r2SCAN predicts that Sr$_{2}$Ca$_{2}$As$_{2}$O (Cmm2, No. 35) (+1% biaxial strain in the (100) plane) has a hole eff. mass (directional harmonic avg.) of 0.413 m0, a strain energy E$_{s}$ of 1.664 meV per atom and a mean in-plane stress σ$_{∥}$ (positive = tensile) of 1.114 GPa.